hexagonal antiperovskite Ba₃SbN by HSE06 => calculated band gap 1.5 eV
MnCoSb [P4/nmm, #129] by r²SCAN => calculated band gap 0.0 eV
Ga3As2P [Cmc21] by HSE06+D3 => calculated band gap 1.8 eV
RbMgBO₃ [P2₁/c, #14] by HSE06 => calculated band gap 5.8 eV
Ba₁₀CuB₅N₁₂ [P4/mmm, #123] by HSE06 with spin-orbit coupling => calculated band gap 1.8 eV
Sn₂W₃O₈ [R3m, #160] by HSEsol => calculated band gap 2.3 eV
Ni2Ga3 [P3m1] by r²SCAN => calculated band gap 0.0 eV
NaCa₁₅Y₃₁GeO₆₄ [Cm, #8] by HSE06 => calculated band gap 5.2 eV